Calculated properties

## Sn2SSe (Amm2, No. 38), two-dimensional crystal, 1 layer
HSE06@PBE results
remark: doubtful
computed direct band gap: 1.584 eV

## GeSiO4(100) slab (Pmn21, No. 31), 4.2 Å film
PBEsol results
computed direct band gap: 0.452 eV